Computed values

a-InGaZnO4 cooled at a rate of 3 × 10¹² K/s, Zn atom (bonded to 4 O; 2.82 Å from the defect) at an O vacancy (charge +2; the missing O was bonded to 2 Ga and 1 Zn; nearest metals Ga at 1.9 Å, Ga at 2.0 Å, Zn at 2.7 Å, Zn at 2.8 Å and Zn at 3.2 Å) by r2SCAN (remark: such values missed their lab check; a learned potential made the glass) => ⁶⁷Zn NQCC (C_Q) 29.8 MHz, quadrupole asymmetry parameter η 0.39
amorphous In-Ga-Zn-O (In:Ga:Zn = 1:1:2), Zn atom (bonded to 4 O; 3.72 Å from the defect) at interstitial H (charge -1; as a hydroxyl; nearest metals Zn at 2.4 Å, Zn at 2.5 Å, Zn at 2.6 Å, In at 2.8 Å and Zn at 3.1 Å) by HSE06 on r2SCAN geometries (remark: such values missed their lab check; a learned potential made the glass; it may ionize in a larger cell; metals trap two of the electrons, and in HSE06 such forms are almost never as stable as charge +1) => ⁶⁷Zn NQCC (C_Q) -14.1 MHz